Simulation summary

monoclinic HfO2 [P21/c], vacancy of O, charge +1, spin 1/2, on the O site with 3 Hf at a mean 2.08 Å, about C1 symmetry, nucleus: O with 3 Hf at 2.05 to 2.11 Å, 3.65 Å from the atom with the most spin by HSE -> p contribution to the site's PAW-sphere spin magnetisation 0.013 electrons
low-density amorphous structure of InGaZnO4 at 5.53 grams per cubic centimetre, O atom (bonded to 1 Ga and 3 Zn; 3.05 Å from the defect) at an O vacancy holding two H (charge +2; as one H on metal and a hydroxyl; the missing O was bonded to 1 In, 1 Ga and 1 Zn; nearest metals Zn at 1.9 Å, In at 2.1 Å, Ga at 2.7 Å, Zn at 3.4 Å and Zn at 3.4 Å) by HSE06 on r²SCAN geometries (remark: such values missed their lab check; a learned potential made the glass) -> ¹⁷O quadrupolar coupling constant C_Q -2.70 MHz
diamond cubic Si [Fd-3m], Ge on Si's site next to Zn on Si's site, charge -1, spin 1/2, about Cs symmetry, nucleus: Ge with 3 Si at 2.38 to 2.39 Å and 1 Zn at 2.55 Å, part of the defect and with the most spin by DD-PBE0 on HSE06 geometries (remark: sensitive to the k-mesh; the isotropic part lacks core polarization) -> ⁷³Ge Fermi contact hyperfine interaction -45.8 MHz, uniaxial part (A∥ − A_iso)/2 of the Ge-73 hyperfine tensor -15.3 MHz
a free-standing (011) film of 8 cation layers cut from polar orthorhombic (Pca21) ZrO2, polar axis c, with 3 × (O replaced by 2 F) on each face per 38 Å² cell by r²SCAN+rVV10 (remark: not checked against measurements) -> polar displacement in the middle of the film as a fraction of the bulk value, along the bulk displacement direction 52 %, mid-film cation–anion polar displacement (in-plane magnitude) 0.149 angstrom, cation off-centering with respect to the anion sublattice in the middle of the film, toward the positive face 0.066 angstrom
electron-attachment-induced cleavage of vapor-phase FeI(CO) into neutral Fe(CO) and the atomic iodine anion by r²SCAN-D4//ωB97X-D3(BJ) (remark: not checked against measurements; a ground state's spin is unsure) -> 0 K thermochemical limit for the reaction 0.64 eV
amorphous SiO2 film surface with an areal OH density of 4.1/nm², reaction O-H* + GeCl4 → O-GeCl3* + HCl, 1.45 nm² cell by ωB97M-V//r²SCAN+rVV10 with a CCSD(T) cluster correction (remark: not checked against measurements; one patch of a glass that a learned potential made; the slab has a lower form) -> energy change of reaction from isolated reactants to adsorbed products -0.27 eV, reaction energy to the fully separated products, referenced to the separated reactants 0.03 eV, gaseous product desorption energy 0.29 eV
wurtzite CoO(0001) with 5.7 bridging OH per nm² (a model of cobalt's native oxide), reaction O-H* + MoO2Cl2 → O-MoO2Cl* + HCl at a full inhibitor layer of acetic acid (bound by AcOH + OH* → C2H3O2* + H2O; 5.7 per nm²), less one molecule per cell,, 1.40 nm² cell, gas at 10 Pa by transition-state theory on r²SCAN+rVV10 (remark: not checked against measurements; with estimated vibrations) -> Arrhenius activation energy for product desorption into the gas phase at 400 °C 0.46 eV, log10 of the pre-exponential factor for product desorption in s⁻¹ at 400 °C 15.0, lg(k_des/s⁻¹) for gaseous product desorption, T = 400 °C 11.6
MoOCl4 on Mo(110) by optB88-vdW//rev-vdW-DF2 (remark: the same calculation in rev-vdW-DF2 missed its lab check on binding energies; some starts fell apart, so it may be short-lived) -> free energy of adsorption with harmonic vibrational contributions at 200 °C and 10 Pa -4.63 eV, free energy of adsorption with harmonic vibrational contributions at 300 °C and 10 Pa -4.36 eV, free energy of adsorption with harmonic vibrational contributions at 400 °C and 10 Pa -4.09 eV
amorphous SiCN:H with a hydrogen content of 39 at.% (simulation cell Si36N22C28H54), reaction Si-CH3 + CH3OH → Si-OCH3 + CH4 of one molecule with one Si-CH3 bond, at one 1.86 Å bond picked as typical, with the attacked Si bonded to 3 N and 1 C, and the leaving C to 3 H and 1 Si at angles of 109°, 112° and 113° to the bond by rev-vdW-DF2 on r²SCAN+rVV10 geometries (remark: not checked against measurements; the glass is a bond-switching model) -> initial-state energy (molecule next to the bond) referenced to the free gas and the bare glass -0.57 eV
the gas-phase dissociative ionization e⁻ + MoO2Cl2(SMe2) → MoO2Cl(SMe2)⁺ + Cl + 2 e⁻ by r²SCAN-D4//ωB97X-D3(BJ) (remark: not checked against measurements) -> 0 K thermochemical limit for the reaction 10.63 eV
AlCl3F* dissociation to AlCl2F* + Cl* on the (110) face of the γ phase of TiAl, Al-terminated by rev-vdW-DF2 -> Al-Cl bond length in the transition state (breaking bond) 2.79 angstrom, TS imaginary mode frequency with a frozen slab (absolute value) 41 cm⁻¹, net atomic Bader charges summed over the adsorbate in the transition state -2.06 e, change in forward activation energy on including zero-point energy 0.00 eV
process H3PO4 + GeH2(GeH3)2 → P(O)(OH)2(OGeH2GeH3) + GeH4 in the aqueous phase, undissociated molecules at 1 mol/L in pure water, no explicit solvent by ωB97M-V/SMD//B3LYP-D4 (remark: checked against only a few measurements) -> free energy of reaction ΔGr (T = 25 °C) -7.4 kJ mol⁻¹, reaction electronic energy -6.9 kJ mol⁻¹